First-principles data

Compound; Space group; Case; Method; Result; observed
rock salt CTh; -; NM calculation; r2SCAN meta-GGA; formation energy -0.4 eV per atom; CTh (Fm-3m): formation enthalpy -29.6 kcal/mol (298.15 K, combustion calorimetry)
GaGd3O6; Cmc2_1, orthorhombic; -; HSE06 hybrid DFT; computed band gap 5.3 eV; -